Calculated properties

Hg6SSeTe4 (#156)
functional: Stillinger-Weber (force field)
G_VRH: 15.93 GPa
E_Hill: 42.95 GPa
elastic constant C11: 69.69 GPa
elastic constant C12: 37.90 GPa
elastic constant C13: 33.89 GPa
elastic constant C33: 73.03 GPa

GeHfLiRh (#216)
functional: PET-MAD-S 1.6 (machine-learned potential)
G_VRH: 41.39 GPa
E_Hill: 112.9 GPa
elastic constant C11: 159.0 GPa
elastic constant C12: 128.3 GPa
elastic constant C44: 78.37 GPa
Poisson's ratio from the Hill-averaged bulk and shear moduli: 0.364

N3TaV2 (#186)
functional: MACE-MPA-0 (machine-learned potential)
remark: doubtful: it relaxed to a cell whose proportions differ from the given one's by over 8%
G_VRH: 12.33 GPa
E_Hill: 36.25 GPa
elastic constant C11: 216.7 GPa
elastic constant C12: 203.9 GPa
elastic constant C13: 185.8 GPa
elastic constant C33: 234.7 GPa

As6BGa4In (#156)
functional: DFT-PBEsol
G_VRH: 40.07 GPa
E_Hill: 101.2 GPa
elastic constant C11: 123.9 GPa
elastic constant C12: 45.34 GPa
elastic constant C13: 36.43 GPa
elastic constant C33: 157.2 GPa

Mo2Nb3Rh (#123)
functional: PET-OMAD-S (machine-learned potential)
G_VRH: 61.92 GPa
E_Hill: 169.0 GPa
elastic constant C11: 316.3 GPa
elastic constant C12: 176.8 GPa
elastic constant C13: 133.8 GPa
elastic constant C33: 352.8 GPa

CuGaZn (#129)
functional: PET-MAD-S 1.6 (machine-learned potential)
G_VRH: 12.42 GPa
E_Hill: 35.49 GPa
elastic constant C11: 102.3 GPa
elastic constant C12: 70.68 GPa
elastic constant C13: 76.59 GPa
elastic constant C33: 98.60 GPa

Cu2CdIn2Se5 (Cm)
functional: DFT-PBEsol
G_VRH: 20.63 GPa
E_Hill: 55.57 GPa
Poisson's ratio from the Hill-averaged bulk and shear moduli: 0.346
aggregate compressional wave velocity V_P: 3.901 km s⁻¹
polycrystalline transverse sound velocity: 1.891 km s⁻¹
elastic Debye temperature θ_D: 216.8 K

Pb5SnTe6 (#12)
functional: PET-MAD-S 1.6 (machine-learned potential)
G_VRH: 20.26 GPa
E_Hill: 51.70 GPa
Poisson's ratio from the Hill-averaged bulk and shear moduli: 0.276
aggregate compressional wave velocity V_P: 2.924 km s⁻¹
polycrystalline transverse sound velocity: 1.627 km s⁻¹
elastic Debye temperature θ_D: 165.4 K

AsBiSr2Zn (#11)
functional: DFT-PBEsol
G_VRH: 16.83 GPa
E_Hill: 42.83 GPa
Poisson's ratio from the Hill-averaged bulk and shear moduli: 0.272
aggregate compressional wave velocity V_P: 3.090 km s⁻¹
polycrystalline transverse sound velocity: 1.728 km s⁻¹
elastic Debye temperature θ_D: 182.5 K

Al3Ga2N4P (#44)
functional: DFT-PBEsol
G_VRH: 89.79 GPa
E_Hill: 226.8 GPa
maximum zone-centre phonon frequency ω_max of the modelled cell: 726.8 cm⁻¹
ΔH_mix relative to Al5N4P (Imm2) and Ga5N4P (Imm2): -7.549 meV/atom
Poisson's ratio from the Hill-averaged bulk and shear moduli: 0.263
empirically estimated Vickers hardness: 13.56 GPa

PtS4Se2SnZr (#8)
functional: rev-vdW-DF2
G_VRH: 14.96 GPa
E_Hill: 39.04 GPa
maximum zone-centre phonon frequency ω_max of the modelled cell: 368.2 cm⁻¹
Poisson's ratio from the Hill-averaged bulk and shear moduli: 0.305

BeHgS4Zn2 (#160)
functional: PET-OMAD-S+D3(BJ) (machine-learned potential)
G_VRH: 29.12 GPa
E_Hill: 77.68 GPa
elastic constant C11: 114.4 GPa
elastic constant C12: 52.59 GPa
elastic constant C13: 53.17 GPa
elastic constant C33: 163.8 GPa

CaHf2MgO6 (#44)
functional: MACE-MPA-0 (machine-learned potential)
G_VRH: 83.97 GPa
E_Hill: 216.2 GPa
Poisson's ratio from the Hill-averaged bulk and shear moduli: 0.287
aggregate compressional wave velocity V_P: 6.393 km s⁻¹
polycrystalline transverse sound velocity: 3.493 km s⁻¹
elastic Debye temperature θ_D: 499.9 K

Si5Sn (#119)
functional: PET-OMAD-S (machine-learned potential)
G_VRH: 37.81 GPa
E_Hill: 97.38 GPa
elastic constant C11: 136.4 GPa
elastic constant C12: 38.07 GPa
elastic constant C13: 57.00 GPa
elastic constant C33: 111.3 GPa

MgPt2SrZr (#119)
functional: PET-OMat-S (machine-learned potential)
G_VRH: 29.65 GPa
E_Hill: 79.65 GPa
elastic constant C11: 112.2 GPa
elastic constant C12: 67.39 GPa
elastic constant C13: 66.19 GPa
elastic constant C33: 142.2 GPa

N8Sc5Y3 (#166)
functional: PET-MAD-S 1.6 (machine-learned potential)
G_VRH: 141.2 GPa
E_Hill: 331.2 GPa
elastic constant C11: 349.1 GPa
elastic constant C12: 78.32 GPa
elastic constant C13: 72.04 GPa
elastic constant C33: 375.8 GPa

Co2MgSc3 (#123)
functional: DFT-r2SCAN
G_VRH: 47.74 GPa
E_Hill: 117.2 GPa
elastic constant C11: 149.8 GPa
elastic constant C12: 35.16 GPa
elastic constant C13: 48.25 GPa
elastic constant C33: 94.08 GPa

InBNP (P3m1)
functional: PET-OMAD-S (machine-learned potential)
G_VRH: 65.23 GPa
E_Hill: 167.9 GPa
elastic constant C11: 229.3 GPa
elastic constant C12: 72.79 GPa
elastic constant C13: 66.32 GPa
elastic constant C33: 325.0 GPa

Ga4S2SeTe (#160)
functional: rVV10
G_VRH: 16.89 GPa
E_Hill: 43.02 GPa
elastic constant C11: 85.49 GPa
elastic constant C12: 22.57 GPa
elastic constant C13: 13.76 GPa

CaSe3Sn2 (#164)
functional: DFT-PBEsol
G_VRH: 30.40 GPa
E_Hill: 76.83 GPa
elastic constant C11: 90.99 GPa
elastic constant C12: 28.14 GPa
elastic constant C13: 41.91 GPa

Cu3ORbSe (#156)
functional: MACE-MPA-0 (machine-learned potential)
G_VRH: 4.34 GPa
E_Hill: 12.23 GPa
elastic constant C11: 39.46 GPa
elastic constant C12: 28.86 GPa
elastic constant C13: 15.40 GPa
elastic constant C33: 22.22 GPa

Fe2O6Sr (#162)
functional: DFT-PBEsol
remark: not the ground state
G_VRH: 47.67 GPa
E_Hill: 125.5 GPa
elastic constant C11: 217.5 GPa
elastic constant C12: 97.61 GPa
elastic constant C13: 71.58 GPa
elastic constant C33: 140.2 GPa

NiAu2Zn (P4/mmm)
functional: MACE-MPA-0 (machine-learned potential)
G_VRH: 41.90 GPa
E_Hill: 114.0 GPa
elastic constant C11: 184.2 GPa
elastic constant C12: 109.8 GPa
elastic constant C13: 122.0 GPa
elastic constant C33: 155.6 GPa

VMo2 (I4/mmm)
functional: PET-OMAD-S (machine-learned potential)
G_VRH: 78.32 GPa
E_Hill: 211.2 GPa
elastic constant C11: 388.1 GPa
elastic constant C12: 150.3 GPa
elastic constant C13: 155.3 GPa
elastic constant C33: 388.7 GPa